Computed values

We ran r²SCAN+rVV10 on an inhibitor layer of p-toluidine (bound by toluidine + OH* → C7H8N* + H2O) on amorphous SiO2 with 4.1 OH per nm² (1.45 nm² cell) (remark: this method missed its lab check on layers' densities and losses; one patch of a glass that a learned potential made; the full layer is unfavourable at 200 °C and 100 Pa; the slab has a lower form; this layer may not form) and found that its mean reaction energy of the molecules added between 2.8 and 3.4 per nm² is 0.14 eV and its mean reaction energy of the molecules added between 3.4 and 4.1 per nm² is 1.07 eV.
When an ordered monolayer of the alcohol C18H38O (R-OH → RO* + ½ H2, R = octadecyl) on bare Ru(0001) is calculated with optB88-vdW on rev-vdW-DF2 geometries (remark: not checked against measurements; a small difference, which magnifies errors), the differential reaction energy per molecule from 3.97 to 4.54 molecules/nm² (negative = favorable) is -2.4 eV and the differential reaction energy per molecule from 4.54 to 5.29 molecules/nm² (negative = favorable) is -2.2 eV.
When an ordered monolayer of the phosphonic acid C2H7O3P (R-PO(OH)2 → RPO3H* + ½ H2, R = ethyl) on bare Cu(100) substrate is calculated with r²SCAN+rVV10 on rev-vdW-DF2 geometries (remark: not checked against measurements; a small difference, which magnifies errors; at one density or more, a proton has passed between the heads, so the equation gives their average form), the differential reaction energy per molecule from 4.51 to 5.26 molecules/nm² (negative = favorable) is -2.0 eV.
When an ordered monolayer of the carboxylic acid C19H38O2 (R-COOH → RCOO* + ½ H2, R = octadecyl) on bare Au(111) substrate is calculated with optB88-vdW on rev-vdW-DF2 geometries (remark: not checked against measurements; without the herringbone reconstruction; a small difference, which magnifies errors), the differential reaction energy per molecule from 3.92 to 4.58 molecules/nm² (negative = favorable) is -2.1 eV and the differential reaction energy per molecule from 4.58 to 5.49 molecules/nm² (negative = favorable) is -2.3 eV.
When an ordered monolayer of the carboxylic acid C12H22O2 (R-COOH → RCOO* + H*, R = undec-10-enyl, H* on a surface anion) on pristine (-111) facet of monoclinic-phase HfO<sub>2</sub> is calculated with r²SCAN+rVV10 on rev-vdW-DF2 geometries (remark: not checked against measurements; a small difference, which magnifies errors), the differential reaction energy per molecule from 2.29 to 4.58 molecules/nm² (negative = favorable) is -2.5 eV.
When an ordered monolayer of the carboxylic acid C12H24O3 (R-COOH → RCOO* + H*, R = 11-hydroxyundecyl, H* on a surface anion) on unmodified Cu<sub>2</sub>O (111) surface is calculated with r²SCAN+rVV10 on rev-vdW-DF2 geometries (remark: not checked against measurements; a non-stoichiometric surface may be more stable; a small difference, which magnifies errors; at one density or more, not every molecule is bonded to the surface; at one density or more, protons moved, so the layer isn't quite the equation's product; at one density or more, includes a rearrangement of the surface), the differential reaction energy per molecule from 3.23 to 4.84 molecules/nm² (negative = favorable) is -2.1 eV.
We ran rev-vdW-DF2//r²SCAN+rVV10 on an inhibitor layer of tris(dimethylamino)(methyl)silane (bound by SiMe(NMe2)3 → SiC5H15N2* + C2H6N*) on clean molybdenum (110) surface (1.54 nm² periodic slab model) (remark: r2SCAN+rVV10 missed its lab check on layers' densities and losses) and found that its mean reaction energy of the molecules added between 0 and 0.7 per nm² is -3.41 eV, its mean reaction energy of the molecules added between 0.7 and 1.3 per nm² is -2.71 eV and its mean reaction energy of the molecules added between 1.3 and 2 per nm² is 2.81 eV.
When an inhibitor layer of acetic acid (bound by AcOH + OH* → C2H3O2* + H2O) on hydroxylated monoclinic ZrO<sub>2</sub> (-111) surface with a bridging OH density of 4.5 nm⁻² (1.33 nm² periodic slab model) is calculated with rev-vdW-DF2//r²SCAN+rVV10 (remark: r2SCAN+rVV10 missed its lab check on layers' densities and losses), the mean reaction energy of the molecules added between 0 and 0.8 per nm² is -1.00 eV, the mean reaction energy of the molecules added between 0.8 and 1.5 per nm² is -1.02 eV, the mean reaction energy of the molecules added between 1.5 and 2.3 per nm² is -1.03 eV, the mean reaction energy of the molecules added between 2.3 and 3 per nm² is -0.41 eV, the mean reaction energy of the molecules added between 3 and 3.8 per nm² is -0.69 eV and the mean reaction energy of the molecules added between 3.8 and 4.5 per nm² is -0.17 eV.
We ran rev-vdW-DF2 on an ordered monolayer of the thiol C12H26S (R-SH → RS* + ½ H2, R = dodecyl) on bare Ir(111) substrate (remark: not checked against measurements; a thicker slab probably binds a little more strongly; a small difference, which magnifies errors) and found that its differential reaction energy per molecule from 3.93 to 4.49 molecules/nm² (negative = favorable) is -2.5 eV and its differential reaction energy per molecule from 4.49 to 5.24 molecules/nm² (negative = favorable) is -1.4 eV.
We ran optB88-vdW on rev-vdW-DF2 geometries on an ordered monolayer of the thiol C12H23F3S (R-SH → RS* + H*, R = 12,12,12-trifluorododecyl, H* on a surface anion) on clean alpha-Al<sub>2</sub>O<sub>3</sub> (0001) (remark: not checked against measurements; a small difference, which magnifies errors; at one density or more, includes a rearrangement of the surface; at one density or more, a surface atom has sunk, which raises the work function, and another form may be as low) and found that its differential reaction energy per molecule from 3.41 to 3.83 molecules/nm² (negative = favorable) is -2.1 eV.
When an inhibitor layer of aniline (bound by aniline → C6H6N* + ½ H2) on clean tungsten (110) surface (1.48 nm² periodic slab model) is calculated with optB88-vdW//r²SCAN+rVV10 (remark: r2SCAN+rVV10 missed its lab check on layers' densities and losses), the mean reaction energy of the molecules added between 0 and 0.7 per nm² is -2.39 eV and the mean reaction energy of the molecules added between 0.7 and 1.3 per nm² is -2.59 eV.
When an inhibitor layer of butanethiol (bound by BuSH → C4H9S* + H*) on TiC (100), bare (1.21 nm² periodic slab model) is calculated with optB88-vdW//r²SCAN+rVV10 (remark: r2SCAN+rVV10 missed its lab check on layers' densities and losses), the mean reaction energy of the molecules added between 0 and 0.8 per nm² is -1.45 eV, the mean reaction energy of the molecules added between 0.8 and 1.6 per nm² is -1.42 eV, the mean reaction energy of the molecules added between 1.6 and 2.5 per nm² is -1.17 eV and the mean reaction energy of the molecules added between 2.5 and 3.3 per nm² is -0.82 eV.